| Compound | Space group | System | Method | Remark | ΔE_sub [eV] |
|---|---|---|---|---|---|
| trigonal HfSn2Pt2S10 | P3m1 | gallium substituting for tin (site 1 of 2), 1 out of 6 | DFT-HSE06 | doubtful: it includes the strain energy of another functional's geometry | 1.02 |
| rhombohedral Mg3Rh3In | R-3m | iridium substituting for rhodium, 1 out of 12 | DFT-PBEsol | - | 0.47 |